Simulation summary

rVV10 predicts that HfZrVTe$_6$ (space group Cm) has a net moment of 0.2 μB/atom.

DFT (LDA) predicts that O (space group P4$_2$/mnm) (at 4 GPa) has a net moment of 0.9 μB/atom.